DFT results

crystal & space group & case & theory & result & experiment \\
\hline
Y2O3 & P2_1/m & - & MACE-MPA-0 (machine-learned potential) & θD from elastic constants 360.2 K & Y2O3 (cubic, Ia-3): Debye temperature 465 K (single crystal) \\
zinc-blende AlP & - & +1.6% biaxial strain in the (001) plane & GW (G0W0 from PBE) & calculated electronic band gap 2.16 eV & unstrained AlP (zinc blende, F-43m): band gap 2.43 eV (298 K) \\